Crystal; Theory; Shortest C–Rh bond length between adsorbate and surface [angstrom]; max. C-C bond length (adsorbate) [angstrom]
CH₃CHCHCH₂/Rh(111) adsorption system; rev-vdW-DF2; 2.10; 1.51